rearranged form of fluorinated β-Ga2O3(010), with terminal F and bridging F, recoil ejection of O from the surface, outward normal impulse on the oxygen atom, bound to the surface via 4 gallium neighbors and recessed 3.01 Å from the highest atom, recoil energy 11.9 eV, one trajectory in a 1.37 nm² cell at 0 K by r²SCAN molecular dynamics → maximum restoring force F_max on O 6.96 eV/Å, upward displacement of the O atom at maximum force 0.80 Å, exit angle relative to the surface normal as the oxygen breaks free 13 degrees, in-plane kinetic energy of O on leaving the surface 0.05 eV, Ek(slab) when the O gets clear of the surface 1.48 eV, largest displacement of any substrate atom when the oxygen atom breaks free of the surface 1.43 Å
fluorinated rutile SnO2(110), with 4.7 terminal F and 4.7 bridging F per nm², recoil ejection of O from the surface, kick along the outward normal to the O atom, which has 3 O-Sn bonds to the surface and lies 2.02 Å below the highest atom, 1.29 nm² cell at 0 K, one trajectory after a recoil of 9.171 eV by r²SCAN molecular dynamics → maximum restoring force F_max on O 7.16 eV/Å, upward displacement of the O atom at maximum force 1.42 Å, exit angle relative to the surface normal as the oxygen breaks free 26 degrees, in-plane kinetic energy of O on leaving the surface 0.21 eV, Ek(slab) when the O gets clear of the surface 0.42 eV, largest displacement of any substrate atom when the oxygen atom breaks free of the surface 0.52 Å